Computed values

We ran DFT-r2SCAN on Ta solute atom at the [001] symmetric tilt Σ5 (310) grain boundary in face-centred cubic Rh (solute swapped for a Rh atom 1.8 Å from the plane of the boundary, one per 0.91 nm² of boundary area) (remark: this method missed its lab check) and found that its ΔE$_{seg}$ (bulk Rh substitutional reference, negative = exothermic segregation) is 0.12 eV.